Crystal & Space group & Functional & n (HSE06) & Optical birefringence from the HSE06 hybrid functional & experiment \\
\hline
LuZnF5 & C2/c & HSE06, on the structure from PBE0, of the electrons alone, at long wavelengths & 1.462 & 0.013 & - \\
PbTi3O7 & I-4m2 & HSE06, on the structure from r²SCANh, of the electrons alone, at long wavelengths & 2.467 & 0.118 & - \\
LiLuF4 & I41/amd & HSE06, on the structure from r²SCAN, of the electrons alone, at long wavelengths & 1.447 & 0.019 & LiLuF4 (I41/a): refractive index 1.49 (single crystal, at 1000 nm, along c) \\
K4TaNb3O8F8 & P2/c, monoclinic & HSE06, on the structure from r²SCANh, of the electrons alone, at long wavelengths & 1.727 & 0.363 & - \\
KNaO2 & P6_3/mmc, hexagonal & HSE06, on the structure from B3LYP, of the electrons alone, at long wavelengths & 1.517 & 0.143 & - \\
TiVO3 & R3c, rhombohedral & HSE06, on the structure from r²SCAN+U, of the electrons alone, at long wavelengths & 3.076 & 0.061 & - \\
baddeleyite-type titanium dioxide & - & HSE06, on the structure from r²SCANh, of the electrons alone, at long wavelengths & 2.469 & 0.108 & TiO2 (anatase, I41/amd): refractive index 2.56 (single crystal, at 589 nm, natural mineral); TiO2 (rutile, P42/mnm): size of the birefringence 0.287 (visible) \\
chalcopyrite lithium aluminum telluride & - & HSE06, on the structure from r²SCAN+rVV10, of the electrons alone, at long wavelengths & 2.356 & 0.050 & - \\